DFT results

| crystal | system | theory | remark | initial-state O 1s core-level binding energy shift relative to the O average in the defect-free film [eV] | initial-state contribution to the O 1s binding energy shift, referenced to the same atom with no defect present [eV] |
|---|---|---|---|---|---|
| amorphous In-Ga-Zn-O (In:Ga:Zn = 2:1:1) | O atom (bonded to 3 In and 1 Ga; 2.90 Å from the defect) at an O vacancy with one H 3.4 Å away (charge -1; as H on metal; the missing O was bonded to 3 In and 1 Zn; the metals nearest to the vacant site are Ga at 1.6 Å, In at 1.7 Å, In at 2.4 Å, Zn at 3.0 Å and In at 3.6 Å) | DFT (r2SCAN) | not checked against measurements; a learned potential made the glass; metals trap two of the electrons, and in HSE06 such forms are almost never as stable as charge +1; without the cell's charged background, about 0.2 eV higher per unit of positive charge; with the core hole its sign may differ | 0.53 | 0.19 |
| amorphous In-Ga mixed oxide with a molar In-to-Ga ratio of 1:5 | O atom (bonded to 3 Ga; 2.63 Å from the defect) at interstitial H (charge -1; as H on metal; nearest metals Ga at 1.6 Å, Ga at 2.1 Å, In at 2.9 Å, Ga at 3.0 Å and Ga at 3.0 Å) | DFT (r2SCAN) | not checked against measurements; a learned potential made the glass; usually not the lowest form at this charge; without the cell's charged background, about 0.2 eV higher per unit of positive charge; with the core hole its sign may differ | 0.27 | -0.03 |
| amorphous In-Zn oxide (In:Zn = 1:2) | O atom (bonded to 1 In and 2 Zn; to 2 In and 2 Zn without the defect; 1.74 Å from the defect) at interstitial H (charge -1; as a hydroxyl; nearest metals Zn at 2.3 Å, Zn at 2.4 Å, In at 2.8 Å, Zn at 3.0 Å and In at 3.0 Å) | DFT (r2SCAN) | not checked against measurements; a learned potential made the glass; it may ionize in a larger cell; metals trap two of the electrons, and in HSE06 such forms are almost never as stable as charge +1; without the cell's charged background, about 0.2 eV higher per unit of positive charge; with the core hole its sign may differ | -0.67 | -0.57 |
| amorphous In-Ga-Zn-O (In:Ga:Zn = 1:1:2) | O atom (bonded to 1 Ga and 2 Zn; 2.07 Å from the defect) at interstitial H (charge +1; as a hydroxyl; nearest metals Ga at 2.4 Å, Zn at 2.5 Å, Ga at 2.7 Å, Zn at 2.8 Å and In at 2.9 Å) | DFT (r2SCAN) | not checked against measurements; a learned potential made the glass; without the cell's charged background, about 0.2 eV higher per unit of positive charge; with the core hole its sign may differ | 0.38 | 0.45 |
| amorphous In-Ga-Zn oxide (In:Ga:Zn = 3:1:2) | O atom (bonded to 3 In and 1 Zn; to 2 In and 2 Zn without the defect; 2.78 Å from the defect) at two interstitial H from a split H2 (charge 0; as one H on metal and a hydroxyl; the metals nearest to either H are Zn at 1.6 Å, Zn at 1.9 Å, Ga at 2.3 Å, Zn at 2.5 Å and In at 2.7 Å) | DFT (r2SCAN) | not checked against measurements; a learned potential made the glass; includes a lasting rearrangement of the glass; with the core hole its sign may differ | -0.37 | -0.10 |
| amorphous In-Zn mixed oxide with a molar In-to-Zn ratio of 2:1 | O atom (bonded to 3 In and 1 Zn; 3.75 Å from the defect) at an O vacancy with one H 2.8 Å away (charge -1; as H on metal; the missing O was bonded to 3 In; the metals nearest to the vacant site are In at 1.4 Å, Zn at 2.0 Å, Zn at 2.4 Å, In at 2.5 Å and Zn at 3.2 Å) | DFT (r2SCAN) | not checked against measurements; a learned potential made the glass; the structure isn't a minimum in HSE06; it may ionize in a larger cell; metals trap two of the electrons, and in HSE06 such forms are almost never as stable as charge +1; without the cell's charged background, about 0.2 eV higher per unit of positive charge; with the core hole its sign may differ | -0.13 | -0.14 |
| amorphous In-Ga-Zn-O (In:Ga:Zn = 2:1:2) | O atom (bonded to 1 In, 1 Ga and 2 Zn; 3.75 Å from the defect) at an O vacancy (charge 0; the missing O was bonded to 2 In and 1 Zn; nearest metals In at 1.7 Å, In at 1.9 Å, Zn at 2.0 Å, Zn at 2.9 Å and Ga at 3.6 Å) | DFT (r2SCAN) | not checked against measurements; a learned potential made the glass; with the core hole its sign may differ | 0.30 | 0.00 |
| Ga₂O₃ in the amorphous phase | O atom (bonded to 2 Ga; 2.77 Å from the defect) at an O vacancy holding one H (charge +1; as H on metal; the missing O was bonded to 3 Ga; nearest metals Ga at 1.9 Å, Ga at 2.0 Å, Ga at 2.4 Å, Ga at 2.8 Å and Ga at 3.6 Å) | DFT (r2SCAN) | not checked against measurements; a learned potential made the glass; without the cell's charged background, about 0.2 eV higher per unit of positive charge; with the core hole its sign may differ | -0.67 | 0.08 |
| amorphous In-Ga-Zn-O (In:Ga:Zn = 1:1:4) | O atom (neighbours Zn at 1.99 Å (which has 4 O), Zn at 2.07 Å (3 O), In at 2.11 Å (5 O), In at 2.22 Å (6 O); 3.22 Å from the defect) at an O vacancy (charge 0; the missing O was bonded to 4 Zn; nearest metals Zn at 1.6 Å, Zn at 1.7 Å, Zn at 1.8 Å, Zn at 1.8 Å and Ga at 3.5 Å) | DFT (r2SCAN) | not checked against measurements; a learned potential made the glass; with the core hole its sign may differ | 0.35 | 0.08 |
| amorphous In-Ga-Zn-O (In:Ga:Zn = 2:1:3) | O atom (bonded to 1 In and 3 Zn; 3.21 Å from the defect) at an O vacancy (charge 0; the missing O was bonded to 2 In and 2 Zn; nearest metals In at 1.6 Å, Zn at 1.8 Å, In at 2.3 Å, Zn at 2.5 Å and Zn at 3.4 Å) | DFT (r2SCAN) | not checked against measurements; a learned potential made the glass; with the core hole its sign may differ | -0.34 | 0.07 |
| amorphous In-Ga mixed oxide with a molar In-to-Ga ratio of 3:1 | O atom (bonded to 3 In; 3.91 Å from the defect) at interstitial H (charge -1; as H on metal; nearest metals In at 1.9 Å, In at 2.0 Å, Ga at 2.7 Å, In at 3.2 Å and In at 3.2 Å) | DFT (r2SCAN) | not checked against measurements; a learned potential made the glass; usually not the lowest form at this charge; includes a lasting rearrangement of the glass; without the cell's charged background, about 0.2 eV higher per unit of positive charge; with the core hole its sign may differ | -0.19 | -0.05 |
| amorphous In-Ga-Zn oxide (In:Ga:Zn = 5:1:3) | O atom (bonded to 2 In, 1 Ga and 1 Zn; 2.47 Å from the defect) at an O vacancy with one H 3.0 Å away (charge -1; as H on metal; the missing O was bonded to 1 Ga and 2 Zn; the metals nearest to the vacant site are Ga at 1.6 Å, Zn at 1.7 Å, Zn at 2.0 Å, Zn at 3.0 Å and Zn at 3.2 Å) | DFT (r2SCAN) | not checked against measurements; a learned potential made the glass; it may ionize in a larger cell; metals trap two of the electrons, and in HSE06 such forms are almost never as stable as charge +1; without the cell's charged background, about 0.2 eV higher per unit of positive charge; with the core hole its sign may differ | 0.06 | -0.03 |
| amorphous In-Ga mixed oxide with a molar In-to-Ga ratio of 1:2 | O atom (bonded to 2 In and 1 Ga; to 1 In and 2 Ga without the defect; 2.57 Å from the defect) at an O vacancy holding one H (charge -1; as H on metal; the missing O was bonded to 3 Ga; nearest metals Ga at 1.9 Å, Ga at 2.2 Å, Ga at 2.5 Å, Ga at 2.5 Å and Ga at 2.9 Å) | DFT (r2SCAN) | not checked against measurements; a learned potential made the glass; metals trap two of the electrons, and in HSE06 such forms are almost never as stable as charge +1; includes a lasting rearrangement of the glass; without the cell's charged background, about 0.2 eV higher per unit of positive charge; with the core hole its sign may differ | -0.43 | -0.51 |
| amorphous In-Ga mixed oxide with a molar In-to-Ga ratio of 2:1 | O atom (bonded to 2 In and 1 Ga; to 3 In and 1 Ga without the defect; 2.83 Å from the defect) at an O vacancy holding one H (charge +1; as H on metal; the missing O was bonded to 1 In and 2 Ga; nearest metals In at 1.6 Å, Ga at 1.9 Å, Ga at 3.2 Å, In at 3.2 Å and Ga at 3.3 Å) | DFT (r2SCAN) | not checked against measurements; a learned potential made the glass; includes a lasting rearrangement of the glass; without the cell's charged background, about 0.2 eV higher per unit of positive charge; with the core hole its sign may differ | -0.14 | -0.04 |
| amorphous Ga-Zn oxide (Ga:Zn = 2:1) | O atom (bonded to 3 Ga; 3.39 Å from the defect) at interstitial H (charge -1; as a hydroxyl; nearest metals Ga at 2.4 Å, Ga at 2.4 Å, Ga at 2.6 Å, Ga at 2.9 Å and Ga at 3.0 Å) | DFT (r2SCAN) | not checked against measurements; a learned potential made the glass; metals trap two of the electrons; includes a lasting rearrangement of the glass; without the cell's charged background, about 0.2 eV higher per unit of positive charge; with the core hole its sign may differ | 0.39 | -0.08 |
| amorphous Ga-Zn mixed oxide with a molar Ga-to-Zn ratio of 5:1 | O atom (bonded to 3 Ga; 3.02 Å from the defect) at an O vacancy with two H 2.7 and 4.2 Å away (charge +2; as one H on metal and a hydroxyl; the missing O was bonded to 3 Ga; the metals nearest to the vacant site are Ga at 2.0 Å, Ga at 2.1 Å, Ga at 2.4 Å, Ga at 2.8 Å and Ga at 3.4 Å) | DFT (r2SCAN) | not checked against measurements; a learned potential made the glass; without the cell's charged background, about 0.2 eV higher per unit of positive charge; with the core hole its sign may differ | -0.56 | 0.15 |